Computed values

## Ta (space group Im-3m), free-standing 1.4 nm thick (110) film, 6 atomic layers, 300 K, current along [1-1-1]
PBEsol + non-self-consistent spin-orbit coupling on rescaled r2SCAN geometries results
remark: not checked against measurements
width-normalized ballistic conductance: 23.8 G₀/nm
Sharvin conductance per unit area: 1.32 ×10¹⁵ S/m²
ballistic conductance per area normalized to the bulk value: 0.729
conductivity relative to bulk at the same constant relaxation time: 0.556

## platinum (Pt) (space group Fm$\bar{3}$m), freestanding 1.18-nm-thick (100)-oriented thin film, 6 atomic layers, 300 K, current along [011]
PBEsol + non-self-consistent spin-orbit coupling results
remark: not checked against measurements
width-normalized ballistic conductance: 19.9 G₀/nm
Sharvin conductance per unit area: 1.31 ×10¹⁵ S/m²
ballistic conductance per area normalized to the bulk value: 0.745
conductivity relative to bulk at the same constant relaxation time: 0.539

## palladium silicide (Pd$_2$Si) (space group P$\bar{6}$2m), freestanding 0.32-nm-thick (11$\bar{2}$0)-oriented thin film, 5 atomic layers, unlike faces with the top one Pd-terminated and cut 0.44 Å above the next Pd layer, 300 K, current along [0001]
r²SCAN results
remark: not checked against measurements
ballistic Landauer conductance per unit width at μ − E$_F$ = -0.2 eV: 2.62 G₀/nm
ballistic Landauer conductance per unit width at μ − E$_F$ = -0.1 eV: 2.35 G₀/nm
ballistic Landauer conductance per unit width at μ − E$_F$ = +0.1 eV: 1.60 G₀/nm
ballistic Landauer conductance per unit width at μ − E$_F$ = +0.2 eV: 2.09 G₀/nm

## cobalt disilicide (CoSi$_2$) (space group Fm$\bar{3}$m), freestanding 3.07-nm-thick (111)-oriented thin film, 30 atomic layers, both faces Si-terminated and cut 0.77 Å above the next Co layer, with 8.2 F atoms/nm² adsorbed in an ordered layer on the top face, 300 K, current along [1-21]
PBEsol on rescaled r2SCAN geometries results
remark: not checked against measurements
ballistic Landauer conductance per unit width at μ − E$_F$ = -0.2 eV: 31.1 G₀/nm
ballistic Landauer conductance per unit width at μ − E$_F$ = -0.1 eV: 30.0 G₀/nm
ballistic Landauer conductance per unit width at μ − E$_F$ = +0.1 eV: 26.1 G₀/nm
ballistic Landauer conductance per unit width at μ − E$_F$ = +0.2 eV: 23.9 G₀/nm

## scandium trialuminide (Al$_3$Sc) (space group Pm$\bar{3}$m), freestanding 0.72-nm-thick (110)-oriented thin film, 5 atomic layers, both faces Al-terminated, with 4.2 N atoms/nm² adsorbed in an ordered layer on the top face, 300 K, current along [001]
PBEsol on rescaled r2SCAN geometries results
remark: not checked against measurements
width-normalized ballistic conductance: 4.58 G₀/nm
Sharvin conductance per unit area: 0.493 ×10¹⁵ S/m²
ballistic conductance per area normalized to the bulk value: 0.843
conductivity relative to bulk at the same constant relaxation time: 0.439
ballistic conductance normalised by that of the bare film for the same transport direction: 0.604

## iridium (Ir) (space group Fm$\bar{3}$m), freestanding 0.68-nm-thick (110)-oriented thin film, 5 atomic layers, with 9.5 N atoms/nm² adsorbed in an ordered layer on the top face, 300 K, current along [001]
PBEsol + non-self-consistent spin-orbit coupling on rescaled r2SCAN geometries results
remark: not checked against measurements
ballistic Landauer conductance per unit width at μ − E$_F$ = -0.2 eV: 6.99 G₀/nm
ballistic Landauer conductance per unit width at μ − E$_F$ = -0.1 eV: 7.70 G₀/nm
ballistic Landauer conductance per unit width at μ − E$_F$ = +0.1 eV: 6.59 G₀/nm
ballistic Landauer conductance per unit width at μ − E$_F$ = +0.2 eV: 6.00 G₀/nm

## copper (Cu) (space group Fm$\bar{3}$m), freestanding 1.07-nm-thick (100)-oriented thin film, 6 atomic layers, with 7.8 F atoms/nm² adsorbed in an ordered layer on the top face, 300 K, current along [011]
RPBE on rescaled r2SCAN geometries results
remark: not checked against measurements
width-normalized ballistic conductance: 7.92 G₀/nm
Sharvin conductance per unit area: 0.557 ×10¹⁵ S/m²
ballistic conductance per area normalized to the bulk value: 0.498
conductivity relative to bulk at the same constant relaxation time: 0.389
ballistic conductance normalised by that of the bare film for the same transport direction: 0.507

## Ag (space group Fm-3m), free-standing 0.41 nm thick (100) film, 2 atomic layers, 300 K, current along [011]
PBEsol on rescaled r2SCAN geometries results
remark: not checked against measurements
width-normalized ballistic conductance: 5.42 G₀/nm
Sharvin conductance per unit area: 1.04 ×10¹⁵ S/m²
ballistic conductance per area normalized to the bulk value: 1.12
conductivity relative to bulk at the same constant relaxation time: 1.10

## molybdenum (Mo) (space group Im$\bar{3}$m), freestanding 1.1-nm-thick (100)-oriented thin film, 7 atomic layers, with 10.1 N atoms/nm² adsorbed in an ordered layer on the top face, 300 K, current along [001]
RPBE on rescaled r2SCAN geometries results
remark: not checked against measurements
width-normalized ballistic conductance: 11.9 G₀/nm
Sharvin conductance per unit area: 0.828 ×10¹⁵ S/m²
ballistic conductance per area normalized to the bulk value: 0.664
conductivity relative to bulk at the same constant relaxation time: 0.326
percentage of ballistic conductance carried by majority-spin electrons: 54 %

## rhodium aluminide (RhAl) (space group Pm$\bar{3}$m), freestanding 0.63-nm-thick (110)-oriented thin film, 3 atomic layers, with 8 Cl atoms/nm² adsorbed in an ordered layer on the top face, 300 K, current along [001]
r²SCAN results
remark: not checked against measurements; the adsorbed atoms are so close that they probably repel and overlap
width-normalized ballistic conductance: 5.64 G₀/nm
Sharvin conductance per unit area: 0.692 ×10¹⁵ S/m²
ballistic conductance per area normalized to the bulk value: 1.48
conductivity relative to bulk at the same constant relaxation time: 1.18
ballistic conductance normalised by that of the bare film for the same transport direction: 0.833

## aluminum (Al) (space group Fm$\bar{3}$m), freestanding 0.69-nm-thick (111)-oriented thin film, 3 atomic layers, with 7.3 Cl atoms/nm² adsorbed in an ordered layer on the top face, 300 K, current along [10-1]
RPBE on rescaled r2SCAN geometries results
remark: not checked against measurements; partly reconstructed from the ideal cut; the adsorbed atoms are so close that they probably repel and overlap
ballistic Landauer conductance per unit width at μ − E$_F$ = -0.2 eV: 12.7 G₀/nm
ballistic Landauer conductance per unit width at μ − E$_F$ = -0.1 eV: 13.0 G₀/nm
ballistic Landauer conductance per unit width at μ − E$_F$ = +0.1 eV: 13.7 G₀/nm
ballistic Landauer conductance per unit width at μ − E$_F$ = +0.2 eV: 13.8 G₀/nm

## cobalt monosilicide (CoSi) (space group P2$_1$3), freestanding 0.62-nm-thick (110)-oriented thin film, 12 atomic layers, both faces Si-terminated and cut 0.58 Å above the next Co/Si layer, 300 K, current along [001]
RPBE on rescaled r2SCAN geometries results
remark: not checked against measurements; functionals differ widely on its moments
width-normalized ballistic conductance: 2.90 G₀/nm
Sharvin conductance per unit area: 0.356 ×10¹⁵ S/m²
ballistic conductance per area normalized to the bulk value: 4.73
conductivity relative to bulk at the same constant relaxation time: 4.87
percentage of ballistic conductance carried by majority-spin electrons: 50 %